Q: What does r²SCAN give for RhYAs (Pnma)?
A: The volume is 18.4 Å³/atom.

Q: What does r2SCAN+rVV10 give for HfAg2Na2Te4 (C2/m)?
A: The volume is 27.0 Å³/atom.

Task: estimate the r²SCAN result for Au3Ni (I4/mmm).
Answer: volume 15.8 Å³/atom

Task: estimate the r2SCAN+rVV10 result for Y2InS (R-3m).
Answer: volume 24.8 Å³/atom